Calculated properties

thermal ALD of Mo on Mo(110) from MoF5, then CH3CH2I, then H2, doses: 10 Pa for 2 s then 100 Pa for 10 s then 100 Pa for 10 s, with 5 s purges by a mean-field microkinetic model on optB88-vdW//rev-vdW-DF2 (worse than guessing on published processes) (remark: this model missed its lab check; self-limited growth; growth that counts as self-limited may still rise with the dose) -> net number of Mo atoms deposited per unit area per cycle at 300 °C 0.91 atoms/nm², net number of Mo atoms deposited per unit area per cycle at 400 °C 2.4 atoms/nm²